{"formula": "wurtzite gallium(III) nitride", "sg": "P6₃mc", "case": "Ba at the Ga position (Ba_Ga)", "xc": "r²SCAN", "remark": "this charge state isn't settled", "shortest Ba–N bond length, q = +1 [Å]": 2.39, "magnitude of the Ba displacement from its lattice site for defect charge +1 [Å]": 0.16}